Simulation summary

compound & symmetry & system & theory & ¹⁴N HFC principal value Aii (lowest in magnitude) [MHz] & intermediate-magnitude principal value of the ¹⁴N hyperfine tensor [MHz] & largest-magnitude principal value of the ¹⁴N hyperfine tensor [MHz] & core contribution to A_iso(¹⁴N) [MHz] \\
\hline
β-Si3N4 & P63/m & Ge on Si's site next to a vacancy of Si, charge -1, spin 1/2, about C1 symmetry, nucleus: N with 3 Si at 1.73 to 1.75 Å, 2.84 Å from the atom with the most spin & hybrid DFT (HSE06) & 1.57 & 1.66 & 5.56 & -1.14 \\